[r²SCAN+rVV10] ZnPO3I in P2_1: D_calc = 3.87 g/cm3, energy relative to the most stable decomposition products = 40 meV atom⁻¹, crystal binding energy relative to isolated atoms = 4.36 eV per atom
[DFT (r2SCAN)] V3Th2KO12 in C2/c: magnetization M = 0.0 μB/atom
[DFT (r2SCAN)] Pb2TlTe2Cl in I4/mmm: formation enthalpy = -0.7 eV per atom
[DFT (r2SCAN)] wurtsalt ZnZrN2 in P3m1: D_calc = 6.24 g/cm3, energy relative to the most stable decomposition products = -57 meV atom⁻¹, crystal binding energy relative to isolated atoms = 5.31 eV per atom
[r²SCAN+D4] Bi2PoTe2 in P-3m1: formation enthalpy = -0.2 eV per atom
[hybrid DFT (HSE06)] Li5SbS4 in Cmc2_1: magnetization M = 0.0 μB/atom
[r²SCAN, for the best-conducting or the mean polarisation] AlMgB in F-43m: photon energy at which the interband ε2 reaches 1 for the best-conducting or the mean polarization = 2.75 eV
[r²SCAN+U] Mn2MgF6 in R-3: mean atomic volume = 15 Å³/atom
[DFT (r2SCAN)] Cu2CaNaP2 in P-3m1: formation enthalpy = -0.7 eV per atom
[r²SCAN, of the electrons alone, at long wavelengths] KLiBeF4 in R3: linear birefringence = 0.011, optical refractive index = 1.323
[DFT (r2SCAN)] Rh2H3 in R3m: formation enthalpy = 0.0 eV per atom
[r²SCAN+U] 2H-FeCuO2 in P6_3/mmc: D_calc = 5.50 g/cm3, energy relative to the most stable decomposition products = 10 meV atom⁻¹; vs observed: FeCuO2 (delafossite, R-3m): density = 5.41 g/cm³